Simulation summary

We ran optB86b-vdW on r2SCAN geometries on an Y dopant on a Si site in TaSi2 (space group P6222, #180) (remark: not checked against measurements) and found that its Y impurity formation energy, referenced to bulk Y and bulk Si is 2.81 eV. We ran HSE06 on r2SCAN geometries on an isolated W atom dissolved in a-SiOₓ of composition x = 1.5 (charge +3, Fermi level at the gap centre, ⟨lowest-energy site⟩ averaged over the simulation cells) (remark: not checked against measurements; the glass is a bond-switching model; the glass settled further in some cells; charge or spin leaves the guest in some cells) and found that its E_sol (ref. free W atom) is 2.08 eV. When a Be dopant on a N site in Ta4N3 (space group I4/mmm, #139) (vacancy-ordered rock-salt structure, lowest-energy inequivalent site) is calculated with r2SCAN (remark: not checked against measurements; the ideal crystal is unstable in this method), the heat of solution of beryllium (references: bulk Be, N2) is 3.86 eV. We ran r2SCAN on a La dopant on a Co site in CoSi2 (space group Fm-3m, #225) (remark: not checked against measurements) and found that its La impurity formation energy, referenced to bulk La and bulk Co is 4.72 eV. When a Zn dopant on a Mo site in MoP (space group P-6m2, #187) is calculated with optB86b-vdW on r2SCAN geometries (remark: not checked against measurements), the Zn impurity formation energy, referenced to bulk Zn and bulk Mo is 2.80 eV. When an Al dopant on a Hf site in HfC (space group Fm-3m, #225) is calculated with PBEsol on r2SCAN geometries (remark: not checked against measurements), the Al impurity formation energy, referenced to bulk Al and bulk Hf is 4.03 eV. We ran optB86b-vdW on r2SCAN geometries on a Sc dopant on a Ni site in Ni2Si (space group Pnma, #62) (most favorable crystallographically distinct site) (remark: not checked against measurements) and found that its Sc impurity formation energy, referenced to bulk Sc and bulk Ni is 0.33 eV. We ran optB86b-vdW on r2SCAN geometries on an Os dopant on a N site in WN (space group Pm-3m, #221) (Δμ_i ≤ 0 and vacancy E_f ≥ 0 as the only bounds on the rich limits, no limits from other compounds) (remark: not checked against measurements) and found that its solution energy of Os under W-rich conditions, relative to bulk Os is 2.40 eV and its solution energy of Os under N-rich conditions, relative to bulk Os is 3.48 eV. We ran PBEsol on r2SCAN geometries on Ni_i in amorphous Zr2Al2O7 (charge +1, Fermi level at the gap centre, ⟨lowest-energy site⟩ averaged over the simulation cells) (remark: not checked against measurements; a learned potential made the glass) and found that its incorporation energy with respect to bulk Ni is 1.36 eV and its E_sol (ref. free Ni atom) is -4.10 eV. We ran DD-PBE0 on r2SCAN geometries on a single Be atom inserted into an organosilicate glass network (SiCOH) with a 2:3 ratio of methyl groups to Si atoms (charge +1, Fermi level at the gap centre, ⟨lowest-energy site⟩ averaged over the simulation cells) (remark: not checked against measurements; the glass is a bond-switching model) and found that its E_sol (ref. free Be atom) is -2.07 eV. We ran r2SCAN on Ca on Si's site in NiSi (space group Pnma) (rich limits set by the pure elements or spontaneous vacancies, ignoring other compounds) (remark: not checked against measurements) and found that its solution energy of Ca under Ni-rich conditions, relative to bulk Ca is 0.73 eV and its solution energy of Ca under Si-rich conditions, relative to bulk Ca is 1.67 eV. We ran RPBE on r2SCAN geometries on a Sb dopant on a Sc site in Al3Sc (space group Pm-3m, #221) (remark: not checked against measurements) and found that its Sb impurity formation energy, referenced to bulk Sb and bulk Sc is 3.87 eV. We ran PBEsol on r2SCAN geometries on Ru at an interstitial site in Ta2C (space group P-3m1, #164) (remark: not checked against measurements) and found that its heat of solution of Ru from bulk ruthenium is 5.70 eV. We ran r2SCAN on interstitial Cu in RhSi (space group Pnma) (remark: not checked against measurements) and found that its heat of solution of Cu from bulk copper is 1.94 eV. We ran r2SCAN on a La dopant on a Ti site in Ti5Si3 (space group P63/mcm, #193) (lowest of the nonequivalent sites, elemental-reference or zero-vacancy-energy bounds for the rich limits, equilibrium with other compounds disregarded) (remark: not checked against measurements) and found that its solution energy of La under Ti-rich conditions, relative to bulk La is 2.52 eV and its solution energy of La under Si-rich conditions, relative to bulk La is 1.21 eV. When a Cu dopant on an Au site in AuAl2 (space group Fm-3m, #225) (Δμ_i ≤ 0 and vacancy E_f ≥ 0 as the only bounds on the rich limits, no limits from other compounds) is calculated with RPBE on r2SCAN geometries (remark: not checked against measurements), the solution energy of Cu under Au-rich conditions, relative to bulk Cu is 0.80 eV and the solution energy of Cu under Al-rich conditions, relative to bulk Cu is -0.45 eV. When one Ar atom in amorphous As2Se3 (at one cell's lowest site, centred 2.83 Å from the nearest atom of the undisturbed glass, closest contact Ar to Se 3.26 Å) is calculated with rev-vdW-DF2 on r2SCAN+rVV10 geometries (remark: not checked against measurements; a learned potential made the glass), the E_sol (vs. free gas, < 0 if bound) is 0.01 eV. We ran optB86b-vdW on r2SCAN geometries on an Ir dopant on an Al site in RuAl (space group Pm-3m, #221) (remark: not checked against measurements) and found that its Ir impurity formation energy, referenced to bulk Ir and bulk Al is 2.13 eV. We ran optB86b-vdW on r2SCAN geometries on a Zn dopant on a C site in W2C (space group P-31m, #162) (lowest of the nonequivalent sites, elemental-reference or zero-vacancy-energy bounds for the rich limits, equilibrium with other compounds disregarded) (remark: not checked against measurements) and found that its solution energy of Zn under W-rich conditions, relative to bulk Zn is 4.02 eV and its solution energy of Zn under C-rich conditions, relative to bulk Zn is 4.18 eV. When interstitial Ti in NbC (space group Fm-3m) is calculated with RPBE on r2SCAN geometries (remark: not checked against measurements; the ideal crystal is unstable in this method), the heat of solution of Ti from bulk titanium is 7.35 eV. When Fe_i in a-SiN:H ([H] = 20 at.%) (defect charge 0, energetically preferred site of each cell, arithmetic mean over cells) is calculated with DD-PBE0 on r2SCAN geometries (remark: not checked against measurements; the glass is a bond-switching model; the glass settled further in some cells; the guest binds to a flaw of the glass in some cells; this method may prefer other sites), the E_sol (ref. free Fe atom) is -2.48 eV. We ran optB86b-vdW on r2SCAN geometries on a Cu dopant on a Ta site in TaN (space group P-62m, #189) (lowest of the nonequivalent sites, elemental-reference or zero-vacancy-energy bounds for the rich limits, equilibrium with other compounds disregarded) (remark: not checked against measurements; may not be converged with the cell's size) and found that its solution energy of Cu under Ta-rich conditions, relative to bulk Cu is 3.37 eV and its solution energy of Cu under N-rich conditions, relative to bulk Cu is 0.69 eV. We ran r2SCAN on r2SCAN+rVV10 geometries on one CH4 molecule in amorphous GeSe2 (at one cell's lowest site, centred 3.43 Å from the nearest atom of the undisturbed glass, closest contact H to Se 2.87 Å) (remark: not checked against measurements; a learned potential made the glass) and found that its E_sol (vs. free gas, < 0 if bound) is 0.03 eV. When K on Re's site in Re (space group P63/mmc) is calculated with r2SCAN (remark: not checked against measurements; may not be converged with the cell's size), the heat of solution of K from bulk potassium is 7.85 eV. When Bi_i in amorphous W36Si14N50 (initially placed in the largest voids and relaxed, averaged over sites) is calculated with RPBE on r2SCAN geometries (remark: not checked against measurements; a learned potential made the glass; an estimate, as the glass settled further at some sites; the glass settled further at some sites), the incorporation energy with respect to bulk Bi is 1.87 eV. When a Li dopant on an Al site in ScAl (space group Pm-3m, #221) (Δμ_i ≤ 0 and vacancy E_f ≥ 0 as the only bounds on the rich limits, no limits from other compounds) is calculated with r2SCAN (remark: not checked against measurements), the solution energy of Li under Sc-rich conditions, relative to bulk Li is -0.47 eV and the solution energy of Li under Al-rich conditions, relative to bulk Li is 0.52 eV. We ran PBEsol on r2SCAN geometries on Pt_i in amorphous HfO2 (charge -1, Fermi level at the gap centre, ⟨lowest-energy site⟩ averaged over the simulation cells) (remark: not checked against measurements; a learned potential made the glass; the glass settled further in some cells) and found that its incorporation energy with respect to bulk Pt is 3.49 eV and its E_sol (ref. free Pt atom) is -2.92 eV. We ran optB86b-vdW on r2SCAN geometries on a La dopant on a Cu site in CuAl2 (space group I4/mcm, #140) (Δμ_i ≤ 0 and vacancy E_f ≥ 0 as the only bounds on the rich limits, no limits from other compounds) (remark: not checked against measurements; the whole cell distorts, so it may depend on the cell's size) and found that its solution energy of La under Cu-rich conditions, relative to bulk La is 2.70 eV and its solution energy of La under Al-rich conditions, relative to bulk La is 2.22 eV. We ran RPBE on r2SCAN geometries on a Li dopant on a Mo site in MoC (space group P-6m2, #187) (remark: not checked against measurements) and found that its Li impurity formation energy, referenced to bulk Li and bulk Mo is 3.56 eV. We ran r2SCAN on a substitutional La atom in Cu (space group Fm-3m, #225) (remark: not checked against measurements) and found that its heat of solution of La from bulk lanthanum is 2.13 eV. We ran DD-PBE0 on r2SCAN geometries on an interstitial Sb atom in organosilicate glass (SiCOH) with one methyl per three Si atoms (charge -1, Fermi level at the gap centre, ⟨lowest-energy site⟩ averaged over the simulation cells) (remark: not checked against measurements; the glass is a bond-switching model) and found that its E_sol (ref. free Sb atom) is 2.23 eV. When an extra Ru atom in amorphous TeO2 (charge +1, Fermi level at mid-gap, mean over cells' lowest sites) is calculated with HSE06 on r2SCAN geometries (remark: not checked against measurements; a learned potential made the glass), the E_sol (ref. free Ru atom) is -4.73 eV.